DFT results

r²SCAN+rVV10 gives zinc blende ZnO with Al on 8.33% of the cation sites and compensating vacancies on 4.17% of the cation sites (stress-free, one quasi-random Zn42Al4O48 cell) an average Bader charge of Zn of 1.28 e, an average Bader charge of Al of 2.56 e and an average Bader charge of O of -1.34 e.
r²SCAN+rVV10 gives cubic zinc blende Zn0.67Mg0.33O with Se replacing 2.08% of the anions (σ = 0, single SQS configuration, Zn32Mg16O47Se) an average Bader charge of Zn of 1.25 e, an average Bader charge of Mg of 1.73 e, an average Bader charge of O of -1.42 e and an average Bader charge of Se of -0.90 e.